First-principles data

Formula; Space group; Theory; Result
C10H16MnO9S; P21; r²SCAN+rVV10; "elastic stiffness C11 36.3 GPa; elastic stiffness C12 15.5 GPa; elastic stiffness C13 17.1 GPa; elastic stiffness C22 37.2 GPa; elastic stiffness C23 11.4 GPa; elastic stiffness C33 28.6 GPa"
K₂CuMnBr₆; I4/m; r²SCAN+U+rVV10; E_form -1.3 eV per atom
C₁₆H₁₂Cl₃FeN₂O₂; P1̄; r²SCAN+rVV10; shortest Fe–Cl bond length 2.32 Å
Tl₃RhO₆; R3̄; r2SCAN; "interband contribution to ε2 at 0.5 eV 7.8; interband contribution to ε2 at 0.75 eV 4.5; interband contribution to ε2 at 1 eV 3.4; interband contribution to ε2 at 1.25 eV 3.3; interband contribution to ε2 at 1.5 eV 3.8; interband contribution to ε2 at 2 eV 6.9"
BaMg₃Ag; P2₁/m; r2SCAN; elastic stiffness C46 -2.8 GPa
La2Al4O9; Pbam; r2SCAN; incompressibility 136 GPa
Rb₂MnSnSe₄; Fddd; r²SCAN+rVV10; "magnitude of CQ(Mn) 3.74 MHz; highest ν_NQR(Mn) 1.11 MHz; zz component of the Sn electric-field-gradient tensor in its principal axis system 1.73 ×10²¹ V/m²; EFG asymmetry (Sn) 0.48; zz component of the Se electric-field-gradient tensor in its principal axis system 29.0 ×10²¹ V/m²; EFG asymmetry (Se) 0.42"
BaSrGe₂; Pmc2₁; r2SCAN; "Re εr at 633 nm wavelength 13; imaginary part of the dielectric function at 633 nm 14"
LaAuAl₄; Cmcm; r2SCAN; "width of the energy range where the principal components of Re ε differ in sign 0.00 eV; absorptive part ε2 of the interband dielectric function averaged from 800 to 2500 nm 47"
La₄CoGa; C2/c; r2SCAN; average spin moment per Co atom including induced moments 0.76 Bohr magnetons
ScCu₈Au₃; P3m1; r2SCAN; "mean Bader basin volume V_Bader of Sc 10.3 Å3; mean Bader basin volume V_Bader of Cu 11.8 Å3; mean Bader basin volume V_Bader of Au 19.4 Å3"
Sc₂MgIn₅; Amm2; r2SCAN; "average QTAIM charge of Sc 1.34 e; average QTAIM charge of Mg 1.40 e; average QTAIM charge of In -0.82 e"
H2PoCl6; C2/c; r²SCAN+rVV10; E_form -0.8 eV per atom
Ba₂Ca(BO₃)₂; C2/m; r2SCAN; "elastic stiffness C44 19.7 GPa; elastic stiffness C55 32.2 GPa; elastic stiffness C66 47.9 GPa; elastic stiffness C15 24.9 GPa; elastic stiffness C25 -0.5 GPa; elastic stiffness C35 0.1 GPa"
SrZrBi2; R-3m; r²SCAN+rVV10; "shear elastic modulus 29.3 GPa; elastic modulus 74.1 GPa; Poisson's ratio ν 0.26; density ρ 7.82 g/cm³; hydrostatic bulk modulus 52.2 GPa; universal anisotropy 2.0"
Sc8Fe2Pt; C2/m; r2SCAN; "number of electrons in occupied 3d states per Sc atom 1.9; occupied Sc 3d band center relative to the Fermi level -1.46 eV; number of electrons in occupied 3d states per Fe atom 6.9; occupied Fe 3d band center relative to the Fermi level -2.02 eV; number of electrons in occupied 5d states per Pt atom 9.0; occupied Pt 5d band center relative to the Fermi level -3.76 eV"